{"compound": "low-density amorphous InGaZnO4 (5.53 g/cm³)", "system": "O atom (bonded to 1 Ga and 3 Zn; to 2 Ga and 2 Zn without the defect; 3.44 Å from the defect) at interstitial H (charge -1; as a hydroxyl; nearest metals In at 2.5 Å, Ga at 2.6 Å, In at 2.8 Å, In at 2.8 Å and Zn at 2.9 Å)", "method": "r2SCAN", "remark": "not checked against measurements; a learned potential made the glass; it may ionize in a larger cell; metals trap two of the electrons, and in HSE06 such forms are almost never as stable as charge +1; without the cell's charged background, about 0.2 eV higher per unit of positive charge; with the core hole its sign may differ", "initial-state chemical shift of the O 1s binding energy from its mean in the defect-free film [eV]": -0.33, "initial-state contribution to the O 1s binding energy shift, referenced to the same atom with no defect present [eV]": -0.83}